Task: estimate the PBEsol ΔSCF on r²SCAN+rVV10 geometries result for a surface Ge atom (bonded to 3 Ge, and to N of the adsorbate; 0.5 Å below the adsorbate-free surface's top heavy atom; one of 2 alike) beside intact adsorbed ZrCp(NMe2)3 on bare Ge(100) in the p(2×2) buckled-dimer reconstruction (adsorbate coverage of 0.78 per nm²) (remark: its lab check passed, but had no case like this; a 3p hole stands in for the 3d one).
Answer: Ge 3d5/2 binding energy (referenced to the vacuum level of the adsorbate-free surface, calibrated to one measured line) 34.17 eV and E_B(Ge 3d5/2) − E_B(substrate Ge 3d5/2) 0.34 eV

Q: What does HSE06 ΔSCF on r²SCAN+rVV10 geometries give for a surface Ge atom (bonded to 3 Si, and to N of the adsorbate; 2.1 Å below the adsorbate-free surface's top heavy atom) beside intact adsorbed pyridine on Si0.5Ge0.5(100)-2×1 with 1 ML of Cl (one on every dimer atom) (adsorbate coverage of 0.82 per nm²) (remark: one random arrangement of the alloy; a 3p hole stands in for the 3d one; a bond of the surface opens)?
A: The Ge 3d5/2 binding energy (referenced to the vacuum level of the adsorbate-free surface, calibrated to one measured line) is 35.91 eV and the E_B(Ge 3d5/2) − E_B(substrate Ge 3d5/2) is 0.79 eV.

Task: estimate the PBEsol ΔSCF on r²SCAN+rVV10 geometries result for a Ge atom (bonded to 4 Cl) of intact adsorbed GeCl4 on Ru(0001) slab with an ordered (2×2) overlayer of O adatoms in threefold hcp positions (¼ monolayer) (adsorbate coverage of 0.99 per nm²) (remark: its lab check passed, but had no case like this; a 3p hole stands in for the 3d one; at best metastable, as a reacted form is lower).
Answer: Ge 3d5/2 binding energy (referenced to the Fermi level, calibrated to one measured line) 31.23 eV

Task: estimate the RPBE ΔSCF on r²SCAN+rVV10 geometries result for a Ge atom (in GeH; bonded to H, and to 4 Ta of the surface) of reacted GeH4 (split into GeH (on Ta) and 3 × H (on Ta)) on uncovered (110) face of tantalum (adsorbate coverage of 0.81 per nm²) (remark: its lab check passed, but had no case like this; a 3p hole stands in for the 3d one; other products may be lower).
Answer: Ge 3d5/2 binding energy (referenced to the Fermi level, calibrated to one measured line) 28.25 eV

Q: What does PBEsol ΔSCF on r²SCAN+rVV10 geometries give for a Ge atom (bonded to 4 H) of intact adsorbed GeH4 on bare monoclinic-phase HfO2 (001) substrate (adsorbate coverage of 0.95 per nm²) (remark: its lab check passed, but had no case like this; the surface is metastable, as it has a lower form; a 3p hole stands in for the 3d one; at best metastable, as a reacted form is lower)?
A: The Ge 3d5/2 binding energy (referenced to the vacuum level of the adsorbate-free surface, calibrated to one measured line) is 36.58 eV.